* Mg2AlSn (P21/m): r2SCAN meta-GGA ρλ figure of merit along the worst transport axis 36.1 ×10⁻¹⁶ Ω m²
* Mg<sub>3</sub>Rh<sub>3</sub>Zn (Cmmm): r2SCAN meta-GGA ρλ figure of merit along the worst transport axis 14.4 ×10⁻¹⁶ Ω m²
* Sc<sub>4</sub>Mg (I4/m): r2SCAN meta-GGA ρλ figure of merit along the worst transport axis 23.3 ×10⁻¹⁶ Ω m², spin polarization of the current -25 %
* CuAu<sub>6</sub>Ga (I4/mmm): r2SCAN meta-GGA ρλ figure of merit along the worst transport axis 14.0 ×10⁻¹⁶ Ω m²
* V<sub>2</sub>Fe<sub>2</sub>Co (Cmcm): r2SCAN meta-GGA ρλ figure of merit along the worst transport axis 15.6 ×10⁻¹⁶ Ω m², spin polarization of the current 12 %
* CuCoS4 (P21/c): r2SCAN meta-GGA ρλ figure of merit along the worst transport axis 29.6 ×10⁻¹⁶ Ω m², spin polarization of the current 51 %
* RuZn<sub>2</sub>Si (P6<sub>3</sub>/mmc): r2SCAN meta-GGA ρλ figure of merit along the worst transport axis 22.7 ×10⁻¹⁶ Ω m²
* Ni<sub>10</sub>Sn<sub>5</sub>P<sub>3</sub> (P-1): r2SCAN meta-GGA ρλ figure of merit along the worst transport axis 32.8 ×10⁻¹⁶ Ω m²
* monoclinic Sr2InZrO6 (P2_1/c, #14): r2SCAN meta-GGA ρλ figure of merit along the worst transport axis 41.6 ×10⁻¹⁶ Ω m², spin polarization of the current -100 %
* BaSr<sub>2</sub>Ni (Cmcm): r2SCAN+rVV10 ρλ figure of merit along the worst transport axis 55.7 ×10⁻¹⁶ Ω m²
* Y<sub>2</sub>Au<sub>5</sub>Si<sub>3</sub> (Cmc2<sub>1</sub>): r2SCAN meta-GGA ρλ figure of merit along the worst transport axis 122 ×10⁻¹⁶ Ω m²
* Mg<sub>4</sub>HfPt<sub>15</sub> (P4/mmm): r2SCAN meta-GGA ρλ figure of merit along the worst transport axis 16.5 ×10⁻¹⁶ Ω m²
* Zr3TiPd2 (Cmmm): r2SCAN meta-GGA ρλ figure of merit along the worst transport axis 19.6 ×10⁻¹⁶ Ω m²
* Mg<sub>8</sub>Ag<sub>2</sub>In (C2/m): r2SCAN meta-GGA ρλ figure of merit along the worst transport axis 17.3 ×10⁻¹⁶ Ω m²
* SrAu<sub>4</sub>In<sub>4</sub> (P4<sub>2</sub>/nmc): r2SCAN meta-GGA ρλ figure of merit along the worst transport axis 23.1 ×10⁻¹⁶ Ω m²
* CaZnSi (Pnma): r2SCAN meta-GGA ρλ figure of merit along the worst transport axis 88.5 ×10⁻¹⁶ Ω m²
* Ba<sub>6</sub>Cd<sub>2</sub>In (Fmmm): r2SCAN meta-GGA ρλ figure of merit along the worst transport axis 39.0 ×10⁻¹⁶ Ω m²
* Ba5In2Ge (I4/mcm): r2SCAN meta-GGA ρλ figure of merit along the worst transport axis 131 ×10⁻¹⁶ Ω m², spin polarization of the current 45 %
* Pd<sub>12</sub>Au<sub>3</sub>Sb (P4/mmm): r2SCAN meta-GGA ρλ figure of merit along the worst transport axis 12.2 ×10⁻¹⁶ Ω m², spin polarization of the current 1 %
* Y<sub>6</sub>SnTe<sub>3</sub>Se<sub>2</sub> (C2/m): r2SCAN+rVV10 ρλ figure of merit along the worst transport axis 31.3 ×10⁻¹⁶ Ω m²
* EuNb2V2O11 (R-3m): r2SCAN meta-GGA ρλ figure of merit along the worst transport axis 280 ×10⁻¹⁶ Ω m², spin polarization of the current 46 %
* BiNi<sub>4</sub>O<sub>8</sub> (R-3): r2SCAN+U ρλ figure of merit along the worst transport axis 298 ×10⁻¹⁶ Ω m²
* MnPt<sub>6</sub>Cu (P4/mmm): r2SCAN meta-GGA ρλ figure of merit along the worst transport axis 10.9 ×10⁻¹⁶ Ω m²
* SrYPt<sub>4</sub>Si<sub>4</sub> (P4mm): r2SCAN meta-GGA ρλ figure of merit along the worst transport axis 72.3 ×10⁻¹⁶ Ω m²
* Sr<sub>2</sub>SnBi<sub>4</sub> (P-4m2): r2SCAN+rVV10 ρλ figure of merit along the worst transport axis 139 ×10⁻¹⁶ Ω m²
* Au<sub>6</sub>ZnGe (I4/mmm): r2SCAN meta-GGA ρλ figure of merit along the worst transport axis 14.4 ×10⁻¹⁶ Ω m²
* V2Rh5Ir (Amm2): r2SCAN meta-GGA ρλ figure of merit along the worst transport axis 10.9 ×10⁻¹⁶ Ω m²
* La<sub>2</sub>Rh<sub>4</sub>InSn<sub>3</sub> (P-4m2): r2SCAN meta-GGA ρλ figure of merit along the worst transport axis 37.0 ×10⁻¹⁶ Ω m²
* Y<sub>4</sub>AsPS<sub>2</sub> (P2/m): r2SCAN meta-GGA ρλ figure of merit along the worst transport axis 19.1 ×10⁻¹⁶ Ω m²
* CaGa2Al4 (Cmmm): r2SCAN meta-GGA ρλ figure of merit along the worst transport axis 14.9 ×10⁻¹⁶ Ω m²
* MgZr2Nb (P4/mmm): r2SCAN meta-GGA ρλ figure of merit along the worst transport axis 16.9 ×10⁻¹⁶ Ω m²
* Y<sub>2</sub>Zn<sub>2</sub>Si<sub>3</sub> (Cmcm): r2SCAN meta-GGA ρλ figure of merit along the worst transport axis 69.4 ×10⁻¹⁶ Ω m²